Computed values

| formula | space group | functional | result |
|---|---|---|---|
| Sn4Zn3CaSr2 | P-4m2 | DFT (r2SCAN) | interband contribution to ε2 at 0.5 eV 30; interband contribution to ε2 at 0.75 eV 16; interband contribution to ε2 at 1 eV 17; interband contribution to ε2 at 1.25 eV 18; interband contribution to ε2 at 1.5 eV 24; interband contribution to ε2 at 2 eV 21 |
| Pt3Er5 | P6_3/mcm | DFT (r2SCAN) | interband contribution to ε2 at 3 eV 9.0; interband contribution to ε2 at 5 eV 8.6 |
| Au6Ag5Mg | Cmmm | DFT (r2SCAN) | interband contribution to ε2 at 0.5 eV 49; interband contribution to ε2 at 0.75 eV 14; interband contribution to ε2 at 1 eV 8.3; interband contribution to ε2 at 1.25 eV 7.5; interband contribution to ε2 at 1.5 eV 6.5; interband contribution to ε2 at 2 eV 3.1 |
| Ir5La2B2 | R-3m | DFT (r2SCAN) | interband contribution to ε2 at 0.5 eV 73; interband contribution to ε2 at 0.75 eV 54; interband contribution to ε2 at 1 eV 39; interband contribution to ε2 at 1.25 eV 36; interband contribution to ε2 at 1.5 eV 26; interband contribution to ε2 at 2 eV 23 |
| Al3AgSc2 | P-6m2 | DFT (r2SCAN) | interband contribution to ε2 at 3 eV 13; interband contribution to ε2 at 5 eV 9.4 |
| AlCuPdNi | F-43m | DFT (r2SCAN) | interband contribution to ε2 at 0.5 eV 39; interband contribution to ε2 at 0.75 eV 19; interband contribution to ε2 at 1 eV 13; interband contribution to ε2 at 1.25 eV 16; interband contribution to ε2 at 1.5 eV 16; interband contribution to ε2 at 2 eV 14 |
| Ca4As2N | I4/mmm | DFT (r2SCAN) | interband contribution to ε2 at 3 eV 1.2; interband contribution to ε2 at 5 eV 7.6 |
| Ga2RhSc2 | C2/m | DFT (r2SCAN) | interband contribution to ε2 at 3 eV 12; interband contribution to ε2 at 5 eV 9.0 |
| InRuLa4 | F-43m | DFT (r2SCAN) | interband contribution to ε2 at 3 eV 14; interband contribution to ε2 at 5 eV 6.2 |
| Sr2Rh3As2 | C2/m | DFT (r2SCAN) | interband contribution to ε2 at 3 eV 10; interband contribution to ε2 at 5 eV 5.9 |
| TiZrCS | P-6m2 | DFT (r2SCAN) | interband contribution to ε2 at 3 eV 9.9; interband contribution to ε2 at 5 eV 12 |
| In3Pt2Ti2Sc | Amm2 | DFT (r2SCAN) | interband contribution to ε2 at 3 eV 14; interband contribution to ε2 at 5 eV 10 |
| AlMg4La15 | P4/mmm | DFT (r2SCAN) | interband contribution to ε2 at 0.5 eV 105; interband contribution to ε2 at 0.75 eV 74; interband contribution to ε2 at 1 eV 54; interband contribution to ε2 at 1.25 eV 40; interband contribution to ε2 at 1.5 eV 34; interband contribution to ε2 at 2 eV 24 |
| Sc4C2AsS | P-6m2 | DFT (r2SCAN) | interband contribution to ε2 at 3 eV 7.2; interband contribution to ε2 at 5 eV 8.1 |
| Sc6GeAs3S2 | C2/m | DFT (r2SCAN) | interband contribution to ε2 at 0.5 eV 12; interband contribution to ε2 at 0.75 eV 7.4; interband contribution to ε2 at 1 eV 9.3; interband contribution to ε2 at 1.25 eV 9.6; interband contribution to ε2 at 1.5 eV 10; interband contribution to ε2 at 2 eV 10 |
| SrPt4Ga2 | P42/mnm | DFT (r2SCAN) | interband contribution to ε2 at 0.5 eV 32; interband contribution to ε2 at 0.75 eV 21; interband contribution to ε2 at 1 eV 21; interband contribution to ε2 at 1.25 eV 21; interband contribution to ε2 at 1.5 eV 18; interband contribution to ε2 at 2 eV 21 |
| ScY2P2 | P4/mbm | DFT (r2SCAN) | interband contribution to ε2 at 0.5 eV 15; interband contribution to ε2 at 0.75 eV 6.9; interband contribution to ε2 at 1 eV 14; interband contribution to ε2 at 1.25 eV 15; interband contribution to ε2 at 1.5 eV 8.0; interband contribution to ε2 at 2 eV 11 |
| NiAuBi | F-43m | DFT (r2SCAN) | interband contribution to ε2 at 3 eV 14; interband contribution to ε2 at 5 eV 6.0 |
| Ti6Si2P | P-62m | DFT (r2SCAN) | interband contribution to ε2 at 0.5 eV 58; interband contribution to ε2 at 0.75 eV 43; interband contribution to ε2 at 1 eV 34; interband contribution to ε2 at 1.25 eV 46; interband contribution to ε2 at 1.5 eV 39; interband contribution to ε2 at 2 eV 17 |
| AlBa2SbAs | P2_1/m | r²SCAN+rVV10 | interband contribution to ε2 at 0.5 eV 2.3; interband contribution to ε2 at 0.75 eV 4.4; interband contribution to ε2 at 1 eV 7.4; interband contribution to ε2 at 1.25 eV 7.2; interband contribution to ε2 at 1.5 eV 4.3; interband contribution to ε2 at 2 eV 5.7 |
| InRh2La2 | P4/mbm | DFT (r2SCAN) | interband contribution to ε2 at 3 eV 13; interband contribution to ε2 at 5 eV 7.2 |
| Rh2La2AsPO2 | P4mm | DFT (r2SCAN) | interband contribution to ε2 at 0.5 eV 7.9; interband contribution to ε2 at 0.75 eV 7.7; interband contribution to ε2 at 1 eV 7.8; interband contribution to ε2 at 1.25 eV 3.2; interband contribution to ε2 at 1.5 eV 2.1; interband contribution to ε2 at 2 eV 6.5 |
| HgRbSb | P6_3/mmc | r²SCAN+rVV10 | interband contribution to ε2 at 3 eV 12; interband contribution to ε2 at 5 eV 3.0 |
| MgCa2 | Cmcm | DFT (r2SCAN) | interband contribution to ε2 at 0.5 eV 65; interband contribution to ε2 at 0.75 eV 37; interband contribution to ε2 at 1 eV 21; interband contribution to ε2 at 1.25 eV 12; interband contribution to ε2 at 1.5 eV 8.4; interband contribution to ε2 at 2 eV 7.8 |
| Al2Pt4TiTh | R-3m | DFT (r2SCAN) | interband contribution to ε2 at 0.5 eV 65; interband contribution to ε2 at 0.75 eV 77; interband contribution to ε2 at 1 eV 60; interband contribution to ε2 at 1.25 eV 33; interband contribution to ε2 at 1.5 eV 28; interband contribution to ε2 at 2 eV 21 |
| Pt4Pd4Mo | I4/mmm | DFT (r2SCAN) | interband contribution to ε2 at 3 eV 15; interband contribution to ε2 at 5 eV 5.0 |
| AlVHf2 | P4/mmm | DFT (r2SCAN) | interband contribution to ε2 at 0.5 eV 36; interband contribution to ε2 at 0.75 eV 31; interband contribution to ε2 at 1 eV 22; interband contribution to ε2 at 1.25 eV 21; interband contribution to ε2 at 1.5 eV 23; interband contribution to ε2 at 2 eV 22 |
| Rh5NbSi | P4/mmm | DFT (r2SCAN) | interband contribution to ε2 at 3 eV 29; interband contribution to ε2 at 5 eV 8.4 |
| PdTe | R3m | DFT (r2SCAN) | interband contribution to ε2 at 3 eV 6.7; interband contribution to ε2 at 5 eV 6.8 |
| Mg3Sr2Ba2 | R-3m | DFT (r2SCAN) | interband contribution to ε2 at 3 eV 5.7; interband contribution to ε2 at 5 eV 1.6 |
| Pd2NbTi | P4/mmm | DFT (r2SCAN) | interband contribution to ε2 at 0.5 eV 67; interband contribution to ε2 at 0.75 eV 52; interband contribution to ε2 at 1 eV 47; interband contribution to ε2 at 1.25 eV 45; interband contribution to ε2 at 1.5 eV 31; interband contribution to ε2 at 2 eV 16 |
| Ga5Ir2Sr | Immm | DFT (r2SCAN) | interband contribution to ε2 at 3 eV 8.6; interband contribution to ε2 at 5 eV 7.6 |